Y2Sc5AlN8 (P4/mmm) by r²SCAN → hole mass (harmonic mean over directions) 0.368 m_e, shear modulus (Hill average) 147.9 GPa, Young's modulus (Hill average) 355.9 GPa, elastic constant C11 366.2 GPa, elastic constant C12 99.57 GPa